Simulation summary

With DFT-r2SCAN, we obtain for Hf₂GeO₆ (space group P1̄, no. 2) a calculated energy band gap of 4.99 eV.

With DFT-r2SCAN, we obtain for Y4GaN5 (space group P2/m) a calculated smallest direct gap of 0.99 eV.

With DFT-r2SCAN, we obtain for KTi2BiTe (space group I4mm) a calculated energy band gap of 0.00 eV.

With DFT-r2SCAN, we obtain for CsRb2In6 (space group I4/mmm) a net magnetization of 0.00 μB/atom.

Calculations on strontium tin technetium oxide (SrSnTc₂O₆) (space group R3, no. 146) with the RPA on the spins' coupling (on r2SCAN+U's orbitals) yield an E_AFM − E_FM (RPA) of -313 meV per magnetic atom and an exchange coupling J through a single anion (RPA) of -52.2 meV.

Calculations on zinc manganese oxide (ZnMn₆O₇) (space group R3, no. 146) with r2SCAN+U yield a calculated energy band gap of 0.94 eV.

With r2SCAN+rVV10, we obtain for cobalt telluride (Co₂Te₃) (space group P3̄1c, no. 163) a maximum atomic magnetic moment μ_max of 1.83 μB, a net magnetization of 0.00 T, a Fermi-level spin polarization magnitude of 0.00 % and a ferromagnetic stabilization energy relative to the lowest competing magnetic order of -25 meV per magnetic atom.

Calculations on the (011̄2) surface of strontium cadmium oxide (Sr₂CdO₃) (space group P3̄m1, no. 164) with r2SCAN+rVV10 yield a surface energy γ of 0.77 J m⁻².

Calculations on Ni₆Ir intermetallic (space group I4/mmm, no. 139) with DFT-r2SCAN yield a maximum atomic magnetic moment μ_max of 0.83 μB, a net magnetization of 0.75 T, a Fermi-level spin polarization magnitude of 62 % and a ferromagnetic stabilization energy relative to the lowest competing magnetic order of 24 meV per magnetic atom.

With optB86b-vdW, we obtain for thallium gold selenide (TlAuSe₂) (space group P4/mbm, no. 127) a net magnetization of 0.00 μB/atom.

Calculations on K₃OsNb₂O₁₂B₂ (space group Amm2, no. 38) with DFT-r2SCAN yield a mean atomic volume of 12.9 Å3/atom.

With DFT-r2SCAN, we obtain for Ir2O3F (space group P-1) (remark: the magnetic order is undecided) a maximum atomic magnetic moment μ_max of 0.15 μB, a net magnetization of 0.05 T, a Fermi-level spin polarization magnitude of 11 % and a ferromagnetic stabilization energy relative to the lowest competing magnetic order of 0.0 meV per magnetic atom.

Calculations on vanadium oxide (V₃O₄) (space group I4₁md, no. 109) with r2SCAN+U yield a density ρ of 4.77 g/cm3.

Calculations on VSr₂O₄F (space group P2₁/c, no. 14) with r2SCAN+rVV10 yield a density ρ of 4.19 g/cm3, a ΔE vs. competing phases of 21 meV per atom and an E_coh of 6.01 eV per atom.

With DFT-HSE06, we obtain for Y₂CaPo₄ (space group P2/c, no. 13) a calculated smallest direct gap of 1.20 eV.

With r2SCAN+rVV10, we obtain for chromium ruthenium antimonide (Cr₂RuSb₆) (space group Pmn2₁, no. 31) an enthalpy of formation of -0.15 eV per atom.